- SrMoF6 [R-3]: LDA (remark: doubtful: the average over energy may be far from the value at the Fermi level itself, and can even change the other way) density of states N(E) averaged over approximately EF ± 0.4 eV 0.515 states/eV per atom
- AgHg2BS4 [Pmn2_1], Cl substituting for S (site 3 of 3), 1 in 16: HSE06 calculated maximum gap around the Fermi energy 1.552 eV, calculated gap between the highest occupied and lowest unoccupied levels 0.000 eV
- CrHg5O6 [C2/c], neutral O vacancy (site 3 of 3), 24-atom cell, from the pure elements: PBEsol formation energy 1.39 eV
- Cs2TeCl4Br2 [I4/mmm]: r²SCAN+D4 E_form -1.52 eV/atom
- A15 Mo3Al, Cr substituting for Al, 1 in 8: r2SCAN substitutional energy 2.01 eV
- strontium vanadium oxide (SrVO3) [P2_1/m], (010) facet, 4.0 Å film: PBEsol largest local magnetic moment (spin contribution) 0.712 Bohr magnetons
- Mn2Fe4Ni [R-3m], (11-20) surface, 4.8 Å film: PBEsol (remark: doubtful) work function Φ 4.28 eV
- Ti4CuGaN2 [P-6m2], Au substituting for Cu, 1 in 4: HSE06 substitutional energy -1.09 eV
- chalcopyrite CuGaSe2, (110) facet, 4.0 Å film: HSEsol calculated lowest direct band-gap energy E_dir 2.810 eV [measured: bulk CuGaSe2 (I-42d): band gap 1.68 eV (bulk)]
- potassium thallium telluride (KTlTe5) [Cm], Pb substituting for Tl, 1 in 4: HSE06 calculated gap between the highest occupied and lowest unoccupied levels 0.000 eV
- Bf-TiB, (100) facet, 6.5 Å film: r2SCAN density of states N(E) averaged over approximately EF ± 0.2 eV 0.627 states/eV per atom
- CmPd3, (111)-cut slab, about 7 Å thick: PBEsol (remark: not the ground state) calculated bandgap 0.00 eV
- BaRuSbO6 [P312], neutral native Ba interstitial, 27-atom cell: PBEsol (remark: doubtful: the moment doesn't fit the electron count, so bands are partly filled on this k-mesh) density of states N(E) averaged over approximately EF ± 0.4 eV 0.416 states/eV per atom, spin polarisation in the vicinity of the Fermi level -43.75 %, total spin moment per cell 4.083 Bohr magnetons, largest local magnetic moment (spin contribution) 1.395 Bohr magnetons
- In-Sn compound In8Sn [I4/mmm], (001) facet, 10.0 Å film: r2SCAN surface formation energy 0.32 J m-2
- Sb4Te3 [R-3m], Mg substituting for Sb (6-fold site), 1 in 16: r2SCAN substitutional energy -1.83 eV
- alpha′-Ag3In, Y substituting for Ag, 1 in 24: HSE06 (remark: doubtful) substitutional energy -0.73 eV